| Formula | Space group | Method | net magnetic moment μ [μ_B/atom] |
|---|---|---|---|
| Li10Co2O7 | I-4m2, no. 119 | r²SCAN | 0.00 |
| ZrMnIr2 | Fm-3m, no. 225 | GGA-PBEsol | 1.22 |
| BeIn2S4 | Pnma, no. 62 | r²SCANh | 0.00 |
| Mg(ClO4)2·6H2O | Pmn2_1, no. 31 | r²SCAN+D3 | 0.00 |